DFT results

RbPdAlF6 [Pnma] by r²SCAN => electron band mass 47.00 m_0
Hf₃Rh₄Zn [#123] by r²SCAN => Hf 5d orbital occupancy per atom 2.9, band center ε_5d − EF of occupied Hf states -3.49 eV, Rh 4d orbital occupancy per atom 8.4, band center ε_4d − EF of occupied Rh states -3.34 eV, Zn 3d orbital occupancy per atom 10, band center ε_3d − EF of occupied Zn states -7.39 eV